PBEsol0 gives Ba2LaNbO6 in C2/m a computed band gap of 5.29 eV.